First-principles data

At the r2SCAN+rVV10 level, a slab model of the orthorhombic Pca21 HfO2 (101) surface (free-standing, 8 cation layers) (c as the polar axis, uptake of 3 H2O per surface in a 36 Å² cell) (remark: not checked against measurements; it may have no barrier to the lower form; only metastable) shows a spacing between cation layers 1 and 2 (counted from the polarization's positive face) of 1.597 Å, a spacing between cation layers 2 and 3 (counted from the polarization's positive face) of 1.883 Å, a spacing between cation layers 3 and 4 (counted from the polarization's positive face) of 1.815 Å, a spacing between cation layers 4 and 5 (counted from the polarization's positive face) of 1.838 Å, a spacing between cation layers 5 and 6 (counted from the polarization's positive face) of 1.843 Å and a spacing between cation layers 6 and 7 (counted from the polarization's positive face) of 1.814 Å.
According to r2SCAN+rVV10, a t-ZrO2 (101) slab in vacuum (P42/nmc, 8 cation layers) (Miller indices based on a 3.6 × 3.6 × 5.2 Å unit cell, relaxed in-plane lattice constants, areas taken before relaxation, unpassivated) (remark: not checked against measurements) has a spacing between cation layers 1 and 2 (counted from the surface, mean of both faces) of 2.968 Å, a spacing between cation layers 2 and 3 (counted from the surface, mean of both faces) of 3.028 Å, a spacing between cation layers 3 and 4 (counted from the surface, mean of both faces) of 3.037 Å and a spacing between cation layers 4 and 5 (counted from the surface, mean of both faces) of 3.038 Å.
According to r2SCAN+rVV10, a slab model of the orthorhombic Pca21 Hf0.5Zr0.5O2 (111) surface (free-standing, 8 cation layers) (polar axis along c, alternating Hf and Zr planes, 4 H2O adsorbed per 45 Å² surface cell on each side) (remark: not checked against measurements) has a spacing between cation layers 1 and 2 (counted from the polarization's positive face) of 2.975 Å, a spacing between cation layers 2 and 3 (counted from the polarization's positive face) of 2.968 Å, a spacing between cation layers 3 and 4 (counted from the polarization's positive face) of 2.966 Å, a spacing between cation layers 4 and 5 (counted from the polarization's positive face) of 2.967 Å, a spacing between cation layers 5 and 6 (counted from the polarization's positive face) of 2.968 Å and a spacing between cation layers 6 and 7 (counted from the polarization's positive face) of 2.967 Å.